Computed values

compound	symmetry	method	result
monoclinic RhY4Se2S	#10	r2SCAN	electrons per atom (filled shells, S 3p) 4.7; band centre from the Fermi level (filled shells, S 3p) -5.15 eV
monoclinic VPbRbO5	#15	r2SCAN	electrons per atom (filled shells, V 3d) 2.9; band centre from the valence band top (filled shells, V 3d) -2.70 eV; electrons per atom (filled shells, O 2p) 4.9; band centre from the valence band top (filled shells, O 2p) -1.64 eV
monoclinic InI3	#15	r²SCAN+rVV10	electrons per atom (filled shells, In 5s) 1.1; band centre from the valence band top (filled shells, In 5s) -5.86 eV; electrons per atom (filled shells, In 5p) 1.6; electrons per atom (filled shells, I 5p) 5.2; band centre from the valence band top (filled shells, I 5p) -1.71 eV
orthorhombic AlNaRb2Sb2	#72	r²SCAN+rVV10	electrons per atom (filled shells, Rb 4p) 6.0; band centre from the valence band top (filled shells, Rb 4p) -12.00 eV; electrons per atom (filled shells, Al 3p) 2.0; electrons per atom (filled shells, Sb 5s) 1.6; band centre from the valence band top (filled shells, Sb 5s) -8.30 eV; electrons per atom (filled shells, Sb 5p) 4.3
monoclinic AuPbAsO4	#13	r2SCAN	electrons per atom (filled shells, As 4s) 0.5; band centre from the valence band top (filled shells, As 4s) -10.73 eV; electrons per atom (filled shells, As 4p) 1.2; band centre from the valence band top (filled shells, As 4p) -6.92 eV; electrons per atom (filled shells, O 2p) 4.9; band centre from the valence band top (filled shells, O 2p) -4.82 eV
tetragonal NbTaZr	#107	r2SCAN	electrons per atom (filled shells, Zr 4d) 3.1; band centre from the Fermi level (filled shells, Zr 4d) -1.50 eV; electrons per atom (filled shells, Ta 5d) 4.0; band centre from the Fermi level (filled shells, Ta 5d) -1.55 eV; electrons per atom (filled shells, Nb 4d) 4.4; band centre from the Fermi level (filled shells, Nb 4d) -1.57 eV
La2LuS3	P-3m1	r2SCAN	electrons per atom (filled shells, La 5d) 2.1; electrons per atom (filled shells, La 4f) 0.2; band centre from the Fermi level (filled shells, La 4f) -2.36 eV; electrons per atom (filled shells, Lu 5d) 2.1; electrons per atom (filled shells, Lu 4f) 14; band centre from the Fermi level (filled shells, Lu 4f) -6.25 eV
monoclinic La3SbAsN	#11	r²SCAN+rVV10	electrons per atom (filled shells, Sb 5p) 3.9; band centre from the valence band top (filled shells, Sb 5p) -1.42 eV; electrons per atom (filled shells, As 4s) 1.5; band centre from the valence band top (filled shells, As 4s) -9.85 eV; electrons per atom (filled shells, As 4p) 3.8; band centre from the valence band top (filled shells, As 4p) -1.89 eV
monoclinic CrSrN3	#11	r2SCAN	electrons per atom (filled shells, Cr 3d) 4.5; band centre from the Fermi level (filled shells, Cr 3d) -3.59 eV; electrons per atom (filled shells, N 2p) 3.7; band centre from the Fermi level (filled shells, N 2p) -5.29 eV
cubic Mn4Cu3AgO12	#204	r²SCAN+U	electrons per atom (filled shells, Ag 4d) 9.7; band centre from the Fermi level (filled shells, Ag 4d) -1.78 eV; electrons per atom (filled shells, Cu 3d) 9.2; band centre from the Fermi level (filled shells, Cu 3d) -3.39 eV; electrons per atom (filled shells, Mn 3d) 4.8; band centre from the Fermi level (filled shells, Mn 3d) -4.48 eV
IrPd3Ge4	Pm	r2SCAN	electrons per atom (filled shells, Ir 5d) 8.1; band centre from the Fermi level (filled shells, Ir 5d) -3.27 eV; electrons per atom (filled shells, Pd 4d) 9.2; band centre from the Fermi level (filled shells, Pd 4d) -3.92 eV; electrons per atom (filled shells, Ge 4s) 1.5; band centre from the Fermi level (filled shells, Ge 4s) -9.09 eV
Ir2AuSn4	R-3m	r2SCAN	electrons per atom (filled shells, Sn 5p) 2.5; band centre from the Fermi level (filled shells, Sn 5p) -3.75 eV
tetragonal RhVMg	#129	r2SCAN	electrons per atom (filled shells, V 3d) 3.9; band centre from the Fermi level (filled shells, V 3d) -2.40 eV; electrons per atom (filled shells, Rh 4d) 8.5; band centre from the Fermi level (filled shells, Rh 4d) -3.39 eV
C15H11N3O6	P-1	r²SCAN+rVV10	electrons per atom (filled shells, C 2p) 2.6; band centre from the valence band top (filled shells, C 2p) -4.74 eV; electrons per atom (filled shells, H 1s) 0.6; band centre from the valence band top (filled shells, H 1s) -6.19 eV; electrons per atom (filled shells, O 2p) 4.6; band centre from the valence band top (filled shells, O 2p) -3.31 eV
Sr2AgHg	Amm2	r2SCAN	electrons per atom (filled shells, Ag 4d) 9.9; band centre from the Fermi level (filled shells, Ag 4d) -4.96 eV; electrons per atom (filled shells, Hg 5d) 10; band centre from the Fermi level (filled shells, Hg 5d) -7.81 eV
rhombohedral CuCa	#166	r²SCAN+rVV10	electrons per atom (filled shells, Cu 3d) 9.9; band centre from the Fermi level (filled shells, Cu 3d) -3.20 eV